Calculations on non-crystalline Ta60N15O25 (amorphized by a melt-quench cycle) with LDA on PBEsol geometries (remark: a learned potential made the glass) yield a density of states at the Fermi level of 0.45 states/(eV atom).

Calculations on a titanium-for-magnesium substitution neighboring a lithium-for-magnesium substitution (Ti_Mg–Li_Mg) in rock salt MgO (lowest-energy configuration for each charge state) with HSE06 (remark: the supercell may bias an open shell's anisotropy; not checked against measurements) yield a transition level above the valence band top at a hydrostatic volume change of -1.5% (+1/0) of 3.541 eV, a transition level above the valence band top at a hydrostatic volume change of +1.5% (+1/0) of 3.517 eV, a transition level above the valence band top at -2% biaxial strain in the (001) plane in the most favourable orientation (+1/0) of 3.508 eV, a transition level above the valence band top at +2% biaxial strain in the (001) plane in the most favourable orientation (+1/0) of 3.458 eV, a transition level above the valence band top at -1% strain under uniaxial stress along [110] in the most favourable orientation (+1/0) of 3.503 eV and a transition level above the valence band top at +1% strain under uniaxial stress along [110] in the most favourable orientation (+1/0) of 3.470 eV.

With r2SCAN, we obtain for the Ge dangling bond backed by Ge_2O, with added NH2, in the interface region of Al2O3 on a Ge(001) substrate (0.8 Å deep in Ge, interface 1, top Al2O3/Ge(001) interface) (remark: one site in one model; the site was built around H, so may be tight; a lower structure may be missing; the passivant also bonds to other atoms; not checked against measurements) a passivation reaction energy (negative if exothermic) exchanging atoms with N2 molecules and H2 molecules (Fermi level at mid-gap of Ge) of -1.78 eV and a passivation reaction energy (negative if exothermic) from NH3, releasing 1/2 H2 (Fermi level at mid-gap of Ge) of -0.79 eV.

Calculations on the dissociation of adsorbed SiH(CH3)3 into adsorbed Si(CH3)3 and H on Cl-precovered Mo(110) (8.0 Cl atoms per nm²) (lateral cell area: 1.12 nm²) with RPBE//rev-vdW-DF2 (remark: the layer rearranges into a higher form than its reference, and a lower one may exist; the reactant is unbound in this method, so this means little) yield an activation barrier from the adsorbed reactant of 1.65 eV.